First-principles data

## wurtzite-structure CdS (P6₃mc) with an Br concentration of 1.2×10²¹ cm⁻³, i.e. 6.25% of the S replaced, neutral dopants in a periodic supercell, lattice constants fixed at the undoped r2SCAN+rVV10 values, without SOC
DFT (r2SCAN) results
remark: not checked against measurements
dopant scattering potential for electrons (rms matrix element times cell volume, between states 0.47 Å⁻¹ apart and 0.85 eV from the band edge): 49 eV Å³

## MgZnO2 (Pmc21) with Al on 12.5% of the Zn sites (2.6×10²¹ cm⁻³), ordered alloy, periodic array of neutral dopants, at the undoped r2SCAN lattice, no spin-orbit coupling
LAK on r2SCAN geometries results
remark: not checked against measurements
dopant scattering potential for electrons (rms matrix element times cell volume, between states 0.96 Å⁻¹ apart and 1.88 eV from the band edge): 21 eV Å³

## bulk CdTe (F-43m) in which 3.12% of the tellurium sites are occupied by bromine (impurity density 4.5×10²⁰ cm⁻³), neutral dopants in a periodic supercell, lattice constants fixed at the undoped r2SCAN+rVV10 values, without SOC
TASK on r2SCAN geometries results
remark: not checked against measurements
dopant scattering potential for electrons (rms matrix element times cell volume, between states 0.48 Å⁻¹ apart and 1.21 eV from the band edge): 56 eV Å³

## bulk InSb (F-43m) in which 3.12% of the indium sites are occupied by thallium (impurity density 4.5×10²⁰ cm⁻³), neutral dopants in a periodic supercell, lattice constants fixed at the undoped r2SCAN+rVV10 values, without SOC
HSE06 on r2SCAN geometries results
remark: not checked against measurements
dopant scattering potential for electrons (rms matrix element times cell volume, between states 0.83 Å⁻¹ apart and 0.74 eV from the band edge): 67 eV Å³

## bulk InSb (F-43m) in which 3.12% of the antimony sites are occupied by tellurium (impurity density 4.5×10²⁰ cm⁻³), neutral dopants in a periodic supercell, lattice constants fixed at the undoped r2SCAN+rVV10 values, without SOC
TASK on r2SCAN geometries results
remark: not checked against measurements
dopant scattering potential for electrons (rms matrix element times cell volume, between states 0.83 Å⁻¹ apart and 0.74 eV from the band edge): 59 eV Å³

## rutile GeO2 (P42/mnm) with W on 2.08% of the Ge sites (7.5×10²⁰ cm⁻³), periodic array of neutral dopants, at the undoped r2SCAN lattice, site symmetry mmm, no spin-orbit coupling
TASK on r2SCAN geometries results
remark: not checked against measurements; another form is close in energy, and other methods may prefer it
dopant scattering potential for electrons (rms matrix element times cell volume, between states 0.62 Å⁻¹ apart and 1.07 eV from the band edge): 30 eV Å³